compound & symmetry & system & functional & result \\
\hline
AuCu2AlS4 & I-42m & neutral Al vacancy, 32-atom cell & PBEsol+DMFT & max. long-lived d moment (PM state) 0.018 μB; largest unscreened (instantaneous) d-shell local moment 0.450 μB \\
WMoRuCo$_5$ & #38 & - & PBEsol+DMFT & max. long-lived d moment (PM state) 0.290 μB; largest unscreened (instantaneous) d-shell local moment 1.766 μB; mass enhancement m*/m 1.472 \\
CrCo$_5$As & #123 & Ni-for-Co substitution (12-fold site), 1/20 substitution & PBEsol+DMFT & max. long-lived d moment (PM state) 0.521 μB; largest unscreened (instantaneous) d-shell local moment 2.118 μB \\
Cu2Cr3SbSe8 & R-3m & - & PBEsol+DMFT & max. long-lived d moment (PM state) 3.224 μB; largest unscreened (instantaneous) d-shell local moment 3.448 μB \\